Within r2SCAN+U, Zn2Fe7O12 (I41/amd) is found to have an average QTAIM charge of Zn of 1.34 e, an average QTAIM charge of Fe of 1.85 e and an average QTAIM charge of O of -1.30 e.
YAu2Ga (R-3m) was studied in DFT (r2SCAN), where its Y 4d orbital occupancy per atom equals 2.1, its mean energy of the filled yttrium 4d states measured from the Fermi level equals -3.13 eV, its Au 5d orbital occupancy per atom equals 9.6, its mean energy of the filled gold 5d states measured from the Fermi level equals -5.08 eV, its Ga 4s orbital occupancy per atom equals 1.3 and its mean energy of the filled gallium 4s states measured from the Fermi level equals -6.57 eV.
MgPtAu2 (P4/mmm) was studied in DFT (r2SCAN), where its DOS(EF) equals 0.17 per eV per atom.
Within DFT (r2SCAN), Ca2Rh5GaP2 (P4/mbm) is found to have a DOS(EF) of 0.26 per eV per atom.
Within r2SCAN + spin-orbit coupling, NaNpTe2O8 (P-1) is found to have a valence-band spin-splitting energy of 0.00 meV, a valence-band spin-splitting coefficient α of 0.00 eV Å, a magnitude of the conduction-band spin splitting of 0.00 meV and a conduction-band spin-splitting coefficient α of 0.00 eV Å.
Within DFT (r2SCAN), Y5MgZn6 (Immm) is found to have a Mg–Zn nearest-neighbor distance of 2.95 Å and an Y–Zn nearest-neighbor distance of 2.97 Å.
CaH2At2 (C2/m) was studied in r2SCAN+rVV10, where its volume per atom equals 32 Å3/atom.
Within DFT (r2SCAN), Mg3Cu7Si4 (C2/m) is found to have a ρλ along the worst axis of 20.1 ×10⁻¹⁶ Ω m².